Simulation summary

compound; system; functional; remark; surface energy (mean of both faces, relative to the crystal and free HCl and H2O at 0 K) [J/m²]; energy change from the bare film (per O replaced by 2 Cl, taking up HCl and giving off H2O, negative if favorable) [eV]; change in ionisation energy from the bare film (from the bulk band edge, mean of both faces) [eV]
a free-standing (100) film of 8 cation layers cut from anatase (I41/amd) TiO2; 2×1 cell, with 2 × (O replaced by 2 Cl) on each face per 72 Å² cell; one-shot HSE06 on r2SCAN+rVV10 orbitals and geometries; not checked against measurements; 0.2; -0.989; 1.40